Computed values

Q: What does RPBE on rescaled r2SCAN geometries give for a free-standing 0.83 nm thick (110) film of PtAl2 (Fm-3m) (4 atomic layers, 300 K, current along [1-10]) (remark: not checked against measurements)?
A: The ballistic conductance per unit width G/W is 7.37 G₀/nm, the ballistic conductance per unit area is 0.676 ×10¹⁵ S/m², the (G_bal/A)/(G_bal/A)_bulk is 0.781 and the conductivity relative to bulk at the same constant relaxation time is 0.551.